Calculated properties

scandium tungsten oxide (Sc2WO6) [P321, trigonal]
functional: r2SCAN shifted to the HSE06 gap
onset of direct absorption at 1 per μm: 4.67 eV
computed onset above band gap: 0.12 eV
onset of direct absorption at 10 per μm: 4.83 eV
direct absorption at 589 nm: 0.00 per μm
efficiency of an ideal solar cell 0.5 μm thick by direct absorption: 0.0 %

La-Ru-Pt compound La5Ru2Pt [I4/mcm, tetragonal]
functional: r²SCAN
mean Bader charge (La): 1.05 e
mean Bader charge (Ru): -1.61 e
mean Bader charge (Pt): -2.05 e

hafnium trichloride [P63/mcm, hexagonal]
functional: r2SCAN+rVV10
daylight through a 10 nm film: 98 %
width of hyperbolic range: 2.21 eV
mean interband ε2 from 800 to 2500 nm: 0.20

Cs2PbBrCl3 [I4mm]
functional: r2SCAN+rVV10
hole mass (in the ab plane): 0.26 m_e

lanthanum nickel gallium germanide (La3NiGa3Ge2) [P-62m, hexagonal]
functional: r²SCAN
plasma frequency: 2.89 eV
rms Fermi velocity: 3.80 ×10⁵ m/s
resistivity times mean free path: 23.7 ×10⁻¹⁶ Ω m²
lowest plasma frequency: 2.85 eV
highest plasma frequency: 2.97 eV
resistivity times mean free path along best axis: 20.9 ×10⁻¹⁶ Ω m²

NiSbSe4 [P2/m, monoclinic]
functional: r2SCAN+rVV10
mean Bader charge (Ni): 0.57 e
mean Bader charge (Sb): 1.19 e
mean Bader charge (Se): -0.44 e

Sc4Au3Ga [R-3m]
functional: r²SCAN
computed band gap: 0.00 eV

Gd(NO3)3·6H2O [P-1, triclinic]
functional: r2SCAN+rVV10
site moments (Gd): 6.88 μB